Simulation summary

Q: What does HLE17 give for La2LiAuIn4 [Amm2]?
A: The N(E) within ~0.2 eV of EF is 0.906 states/eV per atom.

Task: estimate the GGA-PBEsol result for CsCl-type AlPd (+1% uniaxial strain along [111]).
Answer: N(E) within ~0.2 eV of EF 0.318 states/eV per atom, avg. Fermi velocity vF 10.38 10⁵ m/s, E_strain 0.879 meV/atom and uniaxial tensile stress (negative in compression) 2.216 GPa

Q: What does rSCAN give for SnIrFeMg [F4̄3m]?
A: The N(E) within ~0.2 eV of EF is 1.306 states/eV per atom, the avg. Fermi velocity vF is 2.552 10⁵ m/s, the spin polarization P close to the Fermi level is -67.12 % and the max. atomic spin moment ms is 2.536 μB.

Q: What does TASK give for PtSnNbS₆ [P3m1]?
A: The N(E) within ~0.2 eV of EF is 0.247 states/eV per atom.

Q: What does PBEsol+SOC give for Cu3Au-type Pt₃V (at 6 GPa)?
A: The N(E) within ~0.2 eV of EF is 1.027 states/eV per atom, the max. atomic spin moment ms is 1.353 μB and the highest atom-resolved orbital moment mL in absolute value is 0.030 μB.
In experiments on Pt3V (phase not stated) at ambient pressure, the ordered moment is 1 μB (for V, 1.7 K, atomically ordered).

Task: estimate the r²SCAN result for SnHgSTe [P4/mmm] (at 2 GPa).
Answer: N(E) within ~0.2 eV of EF 0.232 states/eV per atom and avg. Fermi velocity vF 8.452 10⁵ m/s

Q: What does GGA-PBEsol give for PtTi₅ [Cmmm]?
A: The N(E) within ~0.2 eV of EF is 1.296 states/eV per atom.

Task: estimate the HSE06+D3(BJ) result for tantalum disulfide (TaS₂) [R3̄m] (at 4 GPa).
Answer: N(E) within ~0.2 eV of EF 0.365 states/eV per atom and avg. Fermi velocity vF 7.010 10⁵ m/s

Task: estimate the HSE result for NiFeCaSi₂ [I4̄m2] (remark: doubtful: the average over energy may be far from the value at the Fermi level itself, and can even change the other way).
Answer: N(E) within ~0.2 eV of EF 0.235 states/eV per atom

Task: estimate the r²SCAN result for Fe2Co [P-3m1].
Answer: N(E) within ~0.2 eV of EF 0.366 states/eV per atom, avg. Fermi velocity vF 6.404 10⁵ m/s, spin polarization P close to the Fermi level -30.94 %, max. atomic spin moment ms 2.850 μB and mL (most magnetic element) 0.054 μB

Task: estimate the r²SCAN+D3(BJ) result for Zr₃S₃Se₂Te [P3m1] (+0.8% biaxial strain in the (0001) plane).
Answer: N(E) within ~0.2 eV of EF 0.197 states/eV per atom, E_strain 1.050 meV/atom and mean in-plane stress σ∥ (positive = tensile) 1.000 GPa

Task: estimate the WC result for sulfur (S) [Pm3̄m].
Answer: N(E) within ~0.2 eV of EF 0.443 states/eV per atom